First-principles data

Calculations on Sr2CuSb [Fm-3m] with PET-OMat-S (machine-learned potential) (remark: without LO-TO splitting) yield an ω_max(Γ) of 112 cm^-1.
With DD-PBE0, we obtain for LiCaCl3 [Cmc21] a calculated energy gap of 8.19 eV.
Calculations on Zn2CdHg2Se2Te3 [#1] (ordering with P1 symmetry, 54% of pairs unlike) with PET-OMAD-S (machine-learned potential) yield a ΔE_f of -0.34 eV per atom.
Calculations on Cd2Hg3Te5 [#119] with HSE06 yield a calculated minimum vertical band gap of 0.536 eV.
Calculations on Mg3CdN2O [P4/mmm] with TM yield a ΔE_f of -1.03 eV per atom.
With PBEsol, we obtain for In3GaAl2As6 [#8] a ΔE_f of -0.29 eV per atom.
With HSE06, we obtain for Yb2H3Br [#164] (remark: 4f levels left out) a calculated minimum vertical band gap of 3.061 eV.
With mBJ, we obtain for Ba2MgN6Si6O6 [R-3] a CBM effective mass of 0.66 mₑ.
With MS2, we obtain for SrNbNO2 [#123] an energy relative to the Ima2 phase of 80.79 meV/atom.
Calculations on MoTlOF2 [#123] (ordered, space group Pmmm) with PET-OMat-S (machine-learned potential) yield a V/N of 15.9 Å³ per atom.
With mBEEF, we obtain for YCu2Ni2In [#115] a calculated energy gap of 0.00 eV.
Calculations on VRuCoPt [#47] with HSE06 yield a DOS near E_F (about ±0.2 eV) of 0.321 states/eV per atom, an average Fermi velocity of 5.840 10⁵ m/s, a Hill shear modulus of 186.7 GPa, an aggregate Young's modulus Y (VRH) of 463.0 GPa, a ν_H of 0.240 and a polycrystalline longitudinal sound velocity of 6.402 km s⁻¹.